We ran ωB97X-D3(BJ) on gaseous Pt(PMe3) (name: (trimethylphosphine)platinum) and found that its Hirshfeld partial charge on platinum is -0.21 e and its Hirshfeld charge on the trimethylphosphine ligand is 0.22 e.
We ran ωB97X-D3(BJ) on gaseous PtCl(CO)⁻ (singlet, anion of: carbonylchloroplatinum) and found that its Hirshfeld partial charge on platinum is -0.20 e, its Hirshfeld partial charge on chlorine is -0.49 e and its sum of Hirshfeld atomic charges over the CO ligand is -0.31 e.
When gaseous Pt(MeCp)Me3⁺ (doublet, cation of: trimethyl(methylcyclopentadienyl)platinum) is calculated with ωB97X-D3(BJ), the Hirshfeld partial charge on platinum is 0.57 e, the methylcyclopentadienyl ligand charge (Hirshfeld) is 0.41 e, the least positive Hirshfeld group charge among the methyl ligands is -0.01 e, the most positive Hirshfeld partial charge among the CH3 ligands is 0.04 e, the Hirshfeld spin population ρ_spin(Pt) is 0.27 and the spin population on the MeCp fragment from Hirshfeld analysis is 0.56.
We ran ωB97X-D3(BJ) on gaseous Pt(PF3)2⁻ (doublet, anion of: bis(trifluorophosphine)platinum) and found that its Hirshfeld partial charge on platinum is -0.35 e, its Hirshfeld charge on each trifluorophosphine ligand is -0.33 e, its Hirshfeld spin population ρ_spin(Pt) is 0.48 and its Hirshfeld spin population on each trifluorophosphine ligand is 0.26.
When gaseous Pt(OH)2 (name: dihydroxoplatinum) is calculated with ωB97X-D3(BJ) (remark: a ground state's spin is unsure), the Hirshfeld partial charge on platinum is 0.37 e, the Hirshfeld partial charge of each hydroxide ligand is -0.19 e, the Hirshfeld spin population ρ_spin(Pt) is 1.42 and the Hirshfeld spin per OH ligand is 0.29.
We ran ωB97X-D3(BJ) on gaseous PtOBr2⁻ (doublet, anion of: dibromooxoplatinum) and found that its Hirshfeld partial charge on platinum is 0.19 e, its Hirshfeld partial charge on oxygen is -0.35 e, its Hirshfeld charge on each Br atom is -0.42 e, its Hirshfeld spin population ρ_spin(Pt) is 0.26, its Hirshfeld spin population ρ_spin(O) is 0.68 and its unpaired spin population on each bromine from Hirshfeld analysis is 0.03.
We ran ωB97X-D3(BJ) on gaseous Pt(CO)2(OH2)⁺ (doublet, cation of: aquadicarbonylplatinum) (remark: a structure keeps a stray imaginary mode) and found that its Hirshfeld partial charge on platinum is 0.40 e, its Hirshfeld q_min(CO ligand) is 0.15 e, its most positive Hirshfeld charge on a single CO ligand is 0.16 e, its Hirshfeld charge on the aqua ligand is 0.29 e, its Hirshfeld spin population ρ_spin(Pt) is 0.73 and its lowest spin population on any one carbonyl ligand from Hirshfeld analysis is 0.11.
When gaseous PtMe⁻ (singlet, anion of: methylplatinum) is calculated with ωB97X-D3(BJ), the Hirshfeld partial charge on platinum is -0.63 e and the sum of Hirshfeld atomic charges over the CH3 ligand is -0.36 e.
When gaseous PtO(OH)⁺ (singlet, cation of: hydroxooxoplatinum) is calculated with ωB97X-D3(BJ), the Hirshfeld partial charge on platinum is 0.83 e, the Hirshfeld charge of the lone O atom attached to the central Pt atom is 0.01 e and the OH group charge (Hirshfeld) is 0.16 e.
When gaseous Pt(MeCp) (name: (methylcyclopentadienyl)platinum) is calculated with ωB97X-D3(BJ), the Hirshfeld partial charge on platinum is 0.06 e, the methylcyclopentadienyl ligand charge (Hirshfeld) is -0.06 e, the Hirshfeld spin population ρ_spin(Pt) is 0.37 and the spin population on the MeCp fragment from Hirshfeld analysis is 0.63.
We ran ωB97X-D3(BJ) on gaseous PtBr2(CO) (name: dibromo(carbonyl)platinum) and found that its Hirshfeld partial charge on platinum is 0.37 e, its Hirshfeld charge on each Br atom is -0.23 e and its sum of Hirshfeld atomic charges over the CO ligand is 0.10 e.
We ran ωB97X-D3(BJ) on gaseous Pt(CO)3(PH3) (name: tricarbonyl(phosphine)platinum) and found that its Hirshfeld partial charge on platinum is 0.12 e, its net Hirshfeld charge of each carbonyl (CO) ligand is -0.08 e and its q_Hirshfeld(PH3) is 0.12 e.
We ran ωB97X-D3(BJ) on gaseous PtF4⁻ (doublet, anion of: platinum tetrafluoride) and found that its Hirshfeld partial charge on platinum is 0.44 e, its Hirshfeld charge on each F atom is -0.36 e, its Hirshfeld spin population ρ_spin(Pt) is 0.71 and its unpaired spin population on each fluorine from Hirshfeld analysis is 0.07.
When gaseous PtCl⁺ (triplet, cation of: platinum monochloride) is calculated with ωB97X-D3(BJ), the Hirshfeld partial charge on platinum is 0.84 e, the Hirshfeld partial charge on chlorine is 0.16 e, the Hirshfeld spin population ρ_spin(Pt) is 1.43 and the Hirshfeld spin population ρ_spin(Cl) is 0.57.
We ran ωB97X-D3(BJ) on gaseous PtBr2⁻ (doublet, anion of: platinum dibromide) and found that its Hirshfeld partial charge on platinum is -0.12 e, its Hirshfeld charge on each Br atom is -0.44 e, its Hirshfeld spin population ρ_spin(Pt) is 0.81 and its unpaired spin population on each bromine from Hirshfeld analysis is 0.09.
When gaseous Pt(C2H4)(CO)3 (name: tricarbonyl(ethylene)platinum) is calculated with ωB97X-D3(BJ), the Hirshfeld partial charge on platinum is 0.18 e, the net Hirshfeld charge on the ethylene ligand is -0.02 e, the Hirshfeld q_min(CO ligand) is -0.06 e and the most positive Hirshfeld charge on a single CO ligand is -0.05 e.
When gaseous Pt(CO)3 (name: tricarbonylplatinum) is calculated with ωB97X-D3(BJ), the Hirshfeld partial charge on platinum is 0.13 e and the net Hirshfeld charge of each carbonyl (CO) ligand is -0.04 e.
When gaseous Pt(OH)2⁻ (doublet, anion of: dihydroxoplatinum) is calculated with ωB97X-D3(BJ), the Hirshfeld partial charge on platinum is -0.21 e, the Hirshfeld partial charge of each hydroxide ligand is -0.40 e, the Hirshfeld spin population ρ_spin(Pt) is 0.75 and the Hirshfeld spin per OH ligand is 0.12.
We ran ωB97X-D3(BJ) on gaseous PtCp(OH)⁻ (doublet, rearranged, anion of: (cyclopentadienyl)(hydroxo)platinum) and found that its Hirshfeld partial charge on platinum is 0.01 e and its Hirshfeld spin population ρ_spin(Pt) is 0.55.
When gaseous PtH2⁺ (doublet, cation of: platinum dihydride) is calculated with ωB97X-D3(BJ), the Hirshfeld partial charge on platinum is 0.83 e, the Hirshfeld charge on each H atom is 0.09 e, the Hirshfeld spin population ρ_spin(Pt) is 0.95 and the unpaired spin population on each hydrogen from Hirshfeld analysis is 0.03.
When gaseous Pt(O2CH) (name: (formato)platinum) is calculated with ωB97X-D3(BJ), the Hirshfeld partial charge on platinum is 0.30 e, the Hirshfeld charge on the formato ligand is -0.30 e, the Hirshfeld spin population ρ_spin(Pt) is 0.82 and the Hirshfeld spin population on the formato ligand is 0.18.
When gaseous Pt(allyl)2⁺ (doublet, cation of: bis(allyl)platinum) is calculated with ωB97X-D3(BJ), the Hirshfeld partial charge on platinum is 0.43 e, the Hirshfeld charge on each allyl ligand is 0.29 e, the Hirshfeld spin population ρ_spin(Pt) is 0.33 and the Hirshfeld spin population on each allyl ligand is 0.34.
When gaseous PtOF (name: fluorooxoplatinum) is calculated with ωB97X-D3(BJ) (remark: a ground state's spin is unsure), the Hirshfeld partial charge on platinum is 0.59 e, the Hirshfeld partial charge on oxygen is -0.24 e, the Hirshfeld partial charge on fluorine is -0.34 e, the Hirshfeld spin population ρ_spin(Pt) is 1.79, the Hirshfeld spin population ρ_spin(O) is 1.08 and the Hirshfeld spin population ρ_spin(F) is 0.13.